Task: estimate the r2SCAN molecular dynamics result for the recoil ejection of W from the surface of H-modified W(110) (3.5 H nm⁻² added to the bare surface) (W kicked along the outward surface normal, bonded to the surface by 10 W-W and 1 W-H bonds, 1.06 Å beneath the topmost atom, 0.85 nm² supercell, T = 0 K) (remark: not checked against measurements; the free atom's calculated spin isn't the real one's).
Answer: outward kinetic energy left to the W once it has escaped (estimated after a recoil of 11.21 eV) 0.45 eV and outward kinetic energy left to the W once it has escaped (estimated after a recoil of 14.39 eV) 3.79 eV